First-principles data

Zn_Al (site 4 of 5) in tetragonal La2AgAl7 [P4mm, No. 99] (1 out of 28) was studied in r²SCAN, where its substitution energy equals -0.20 eV.